[LDA] SnGeSe2 (Pmc21), +1% biaxial strain in the (001) plane, other dimensions held: hole effective mass (harmonic mean over directions) = 0.346 mₑ, strain energy per atom = 1.529 meV atom⁻¹, average in-plane stress (tensile positive) = 1.000 GPa
[PBE] ZnSiN2 (R3m): hole effective mass (harmonic mean over directions) = 0.528 mₑ, shear modulus (VRH average) = 90.27 GPa, polycrystalline Young's modulus (Hill) = 229.6 GPa, second-order elastic constant C11 = 313.4 GPa, second-order elastic constant C12 = 109.8 GPa
[rev-vdW-DF2] trigonal GeBi4Te7 (P-3m1, #164), under 2 GPa pressure: hole effective mass (harmonic mean over directions) = 0.051 mₑ
[GFN1-xTB (tight binding)] tungsten disulphide, 2D sheet, biaxially strained in plane by -1%: hole effective mass (harmonic mean over directions) = 0.680 mₑ, strain energy per atom = 2.647 meV atom⁻¹, average in-plane stress σ_2D (+ tensile, − compressive) = -1.456 N/m